When a neutral Ga antisite on the P site (next to 3 Al and 1 Ga) in Al2GaInP4 (R3m) (32-site supercell, all Δμ = 0 relative to the elemental phases) is calculated with SevenNet-l3i5 (machine-learned potential), the energy of formation is 2.21 eV.
When a neutral N vacancy in TaN (P-6m2) (-2.4% biaxial (0001) strain, 36-atom supercell, N-rich conditions) is calculated with r2SCAN, the energy of formation is 5.09 eV.
When a neutral Ga vacancy (next to 3 P and 1 Sb) in Ga2InPSb2 (P3m1) (24-site supercell, all Δμ = 0 relative to the elemental phases) is calculated with PET-MAD-S 1.6 (machine-learned potential), the energy of formation is 1.80 eV.
When a neutral Al vacancy (4-fold site) in Al2NP (R3m) (28-site supercell, all Δμ = 0 relative to the elemental phases) is calculated with MACE-MPA-0 (machine-learned potential), the energy of formation is 2.28 eV.